DFT results

Crystal & Symmetry & Case & Functional & Remark & Result \\
\hline
tetragonal Zr2CaBaO6 & P4/mmm, #123 & lattice fixed to that of BaSrZr2O6 & HSE06@PBE & - & theoretical Eg^dir 5.477 eV \\
orthorhombic Al2GaLa2As & Imm2, #44 & - & GGA-PBEsol & - & longest As–neighbour distance in the first coordination sphere 2.519 angstrom \\
tetragonal Sn2Fe2Ho & I4/mmm, #139 & - & GGA-PBEsol & - & electronic density of states near the Fermi level (within about 0.2 eV) 1.682 states/eV per atom; degree of spin polarisation around EF -58.39 %; maximum atom-resolved spin moment 3.607 Bohr magnetons \\
beta-LiAl & Fd-3m & - & r²SCAN & - & volume per atom 15.8 Å³/atom \\
orthorhombic HfSc2SrO6 & Imm2, #44 & (001) plane strained biaxially by -0.75% & GGA-PBEsol & - & longest Hf–neighbour distance in the first coordination sphere 2.079 angstrom; out-of-plane strain normal to (001) 0.548 % \\
TiSe2O6 & P21/c & +3% biaxial strain in the (100) plane, other dimensions held & HSE03 & - & theoretical Eg^dir 3.704 eV \\
Na4NiPdAs4 & C2/m & - & PET-OMat-S (machine-learned potential) & - & frequency of the lowest Γ-point optical mode (negative values denote imaginary frequencies) 50.28 cm^-1 \\
monoclinic VTi2WO8 & Pm, #6 & - & HSE & - & theoretical bandgap energy 0.00 eV \\
rhombohedral WNb & R-3m, #166 & - & vdW-DF2 & - & theoretical bandgap energy 0.00 eV \\
tetragonal SnPb3SeTe3 & P4/mmm, #123 & - & SCAN & - & ΔHf -0.39 eV atom⁻¹ \\
trigonal AlGaIn2O4 & P-3m1, #164 & - & GGA-PBE & - & ΔHf -1.77 eV atom⁻¹ \\
L10 GaTi & - & +2.4% equibiaxial strain in (001), other strain components zero & GGA-PBEsol & without LO-TO splitting & ω_max(Γ) 253 cm^-1 \\